DFT results

HSE06@PBE run on Al1 In1 P1 Sb1 [R3m], (11-20) facet, 6.5 Å film finished: calculated smallest direct gap = 1.097 eV